Simulation summary

Y3Sc2Ge3 (space group P63/mcm) by revTPSS => formation energy from the elements -1.0 eV atom⁻¹
tetragonal Tl2Nb5Te2 (space group P4/mmm, no. 123) by r2SCAN+rVV10 => formation energy from the elements -0.2 eV atom⁻¹
hexagonal Mo5N6 (space group P6322, no. 182), nonmagnetic calculation by r2SCAN+rVV10 => formation energy from the elements -0.7 eV atom⁻¹
trigonal GeS2 (space group P-3m1, no. 164) by r2SCAN+rVV10 => formation energy from the elements -0.3 eV atom⁻¹; vs measured: GeS2 (phase not stated): formation enthalpy -125.4 kJ/mol (298 K)
monoclinic ZnCuLiGeO4 (space group Pc, no. 7) by r²SCAN => formation energy from the elements -1.6 eV atom⁻¹
tetragonal Nb3Ru2O10 (space group P42/mnm, no. 136) by r2SCANh => formation energy from the elements -2.3 eV atom⁻¹
cubic Ir2HgSe4 (space group Fd-3m, no. 227) by r2SCANh => formation energy from the elements -0.4 eV atom⁻¹
Sr2LaAlO5 (space group Ima2) by r²SCAN => formation energy from the elements -3.3 eV atom⁻¹
La2ThScNi2 (space group Pmm2) by r²SCAN => formation energy from the elements -0.1 eV atom⁻¹
Sr2CaAl2N4 (space group C2/c) by r²SCAN => formation energy from the elements -1.2 eV atom⁻¹
tetragonal GaOsW2 (space group P4/nmm, no. 129) by r²SCAN => formation energy from the elements 0.0 eV atom⁻¹
cubic GaAgY2 (space group Fm-3m, no. 225) by r²SCAN => formation energy from the elements -0.5 eV atom⁻¹